{"formula": "ZrSc5AlAs2", "sg": "No. 38", "xc": "r2SCAN+SOC", "density of states within about 0.2 eV of the Fermi level [states/eV per atom]": 1.047}
{"formula": "Ba2Ag4InGe3", "sg": "No. 115", "xc": "r2SCAN+rVV10+SOC", "density of states within about 0.2 eV of the Fermi level [states/eV per atom]": 0.450}
{"formula": "L12 Fe3Ga", "case": "+1.5% strain along [111], no Poisson relaxation", "xc": "optPBE-vdW", "density of states within about 0.2 eV of the Fermi level [states/eV per atom]": 0.511, "mean Fermi velocity [10⁵ m/s]": 2.747, "spin polarisation near the Fermi level [%]": -39.03, "largest spin moment on one atom [μB]": 2.369, "energy relative to the unstrained cell [meV/atom]": 2.404, "uniaxial stress, positive in tension [GPa]": 4.517, "experiment": "unstrained Fe3Ga (Fm-3m): ordered moment = 2.18 μB (for Fe, 298 K, site D)"}
{"formula": "Fe3CoSi4", "sg": "R3", "case": "+1.2% biaxial strain in the (0001) plane", "xc": "HSE06", "density of states within about 0.2 eV of the Fermi level [states/eV per atom]": 0.182, "spin polarisation near the Fermi level [%]": 44.65, "largest spin moment on one atom [μB]": 1.831}